Simulation summary

We ran HSE06+D3 on BiOF in R-3m (+1.5% shear strain between [1-100] and [0001]) (remark: doubtful) and found that its reciprocal of the direction-averaged inverse hole effective mass is 1.630 m_0.
When MgPbP2 in I-42d (+0.8% uniaxial strain along [001]) is calculated with GLLB-SC, the reciprocal of the direction-averaged inverse hole effective mass is 0.247 m_0.
We ran TASK on monoclinic Ag2AlBiO4 in No. 10 (remark: doubtful) and found that its reciprocal of the direction-averaged inverse hole effective mass is 0.910 m_0.
When Hg2SnGeP4 in I-4 is calculated with TASK, the reciprocal of the direction-averaged inverse hole effective mass is 0.126 m_0.